{"formula": "interface-adjacent O vacancy for o-Hf0.5Zr0.5O2(100) on a-Al2O3", "case": "layer: amorphous Al2O3, distance from interface 1: 4.2 Å, bonded atoms: 3 Al", "xc": "TASK", "remark": "one site in one model; shallow levels aren't counted; a lower structure may be missing", "most stable charge state for E_F at the valence band maximum of orthorhombic Hf0.5Zr0.5O2 [e]": 2, "stable charge state with the Fermi level at the CBM of orthorhombic Hf0.5Zr0.5O2 [e]": 0.00}